Q: What does LAK + Boltzmann transport with a constant mean free path give for Nb5Ni4P4 [I4/m] (r2SCAN structure) (remark: the same calculation in r2SCAN missed its lab check)?
A: The apparent carrier concentration from the magnitude of the mean Hall coefficient at 295 K is 2.86 ×10²² cm⁻³ and the Hall mobility μH at 295 K per nanometer of mean free path is 0.927 cm²/Vs.